DFT results

Q: What does r²SCAN give for CdZn3O4 [R3m] (-0.8% biaxial strain in the (11-20) plane)?
A: The energy relative to the unstrained cell is 0.980 meV/atom and the mean in-plane stress, positive in tension is -1.515 GPa.

Q: What does r²SCAN+D3(BJ) give for 3R-molybdenum diselenide (uniaxially strained by +1.5% along [11-20], zero transverse strain)?
A: The energy relative to the unstrained cell is 2.385 meV/atom and the uniaxial stress, positive in tension is 2.638 GPa.

Task: estimate the PET-MAD-S 1.6 (machine-learned potential) result for B27 titanium monosilicide (-0.8% biaxial strain parallel to (100)).
Answer: energy relative to the unstrained cell 1.677 meV/atom and mean in-plane stress, positive in tension -2.308 GPa

Task: estimate the PET-OMat-S (machine-learned potential) result for Hf2N2Se [P6_3/mmc, hexagonal] (-0.75% biaxial strain parallel to (0001)).
Answer: energy relative to the unstrained cell 1.797 meV/atom and mean in-plane stress, positive in tension -2.563 GPa